PBE predicts that a (10-11)-oriented surface of Fe<sub>2</sub>Ni in P-3m1, #164 (film 4.0 angstroms in thickness) (remark: doubtful: it includes the strain energy of another functional's geometry) has a surface energy γ of 2.27 J/m2.
LDA predicts that BaGa<sub>4</sub>Sn in P3m1, #156 has a DOS near E<sub>F</sub> (about ±0.2 eV) of 0.405 states/eV per atom.
PBEsol gives Ge at the Si position (Ge<sub>Si</sub>) (10-fold site) in RuPdSi<sub>4</sub> in R-3m, #166 (1 out of 16) (remark: doubtful: it includes the strain energy of another functional's geometry) an energy of substitution of 0.46 eV.
PBE gives the (010) surface of TaWSi4 in Cmmm (16.0 Å film) a calculated energy band gap of 0.00 eV.
HSE06 gives ordered WSe<sub>1.25</sub>Te<sub>0.75</sub> in P3m1, #156 a calculated largest gap near E<sub>F</sub> of 1.110 eV and a calculated E<sub>LUMO</sub> − E<sub>HOMO</sub> of 1.110 eV.
HSEsol gives MgS in P3m1 a calculated largest gap near E<sub>F</sub> of 4.383 eV and a calculated E<sub>LUMO</sub> − E<sub>HOMO</sub> of 4.383 eV.
LDA gives the (010) surface of HfZrH4 in C2/m (3.5 Å film) a DOS near E<sub>F</sub> (about ±0.2 eV) of 0.499 states/eV per atom.
PBE+D3 predicts that a two-dimensional (2D) nanosheet of ordered In<sub>0.5</sub>Ga<sub>0.5</sub>S<sub>0.5</sub>Se<sub>0.5</sub> in R3m, #160 (2 ML) (remark: doubtful) has a conduction band minimum below the vacuum level of 3.91 eV.
HSE06@PBE predicts that a (100)-oriented surface of double perovskite Sr<sub>2</sub>MgWO<sub>6</sub> in I4/m, #87 (film 8.2 angstroms in thickness) has an ionisation energy of 6.57 eV.
SevenNet-0 (machine-learned potential) predicts that Na<sub>5</sub>CuSb<sub>2</sub> in R-3m, #166 has a cell volume per atom of 26.4 Å³ per atom.
r2SCAN predicts that a neutral Mg vacancy (site 2 of 2) in Mg2ZrTiS6 in R3 (40-atom cell, from the pure elements) has a defect formation energy of 5.47 eV.
PBE predicts that a (001) surface slab of Fe<sub>2</sub>NiO<sub>3</sub> (roughly 13 angstroms thick) has a total magnetic moment per atom of 1.66 μ_B/atom.
PBE gives a (110)-oriented surface of zinc-blende CdO (film 5.5 angstroms in thickness) a surface energy γ of 0.72 J/m2. In experiments on CdO (Fm-3m), the mean surface energy is 0.5 J/m² (rough surface enthalpy from heat of dissolution of powder, heat of solution calorimetry).
r²SCAN+rVV10 predicts that 1T-TiS<sub>2</sub> ((0001) biaxial strain, ε<sub>∥</sub> = +3%) has a DOS near E<sub>F</sub> (about ±0.4 eV) of 0.140 states/eV per atom.
PBEsol predicts that a (110) surface slab of V<sub>2</sub>CB (~8 Å slab cut parallel to the {100} planes of the cubic parent structure) has a calculated energy band gap of 0.00 eV.
PBEsol predicts that Nb substituting for W in W in Im-3m (1 in 32) has a DOS near E<sub>F</sub> (about ±0.4 eV) of 0.451 states/eV per atom.